We ran r2SCAN+rVV10 on a Cl atom (bonded to 3 Ru of the surface; one of 2 alike) of reacted Si(nPr)Cl3 (split into C3H7ClSi (on O and Ru) and 2 × Cl (on Ru)) on Ru(0001) slab with an ordered (2×2) overlayer of O adatoms in threefold hcp positions (¼ monolayer) (coverage = 0.99/nm2) (remark: other products may be lower) and found that its shortest Cl(adsorbate)–Ru(surface) bond length is 2.46 Å, its longest Cl–Ru bond length to the surface is 2.54 Å and its vertical distance above the highest heavy atom of the adsorbate-free surface is 0.8 Å.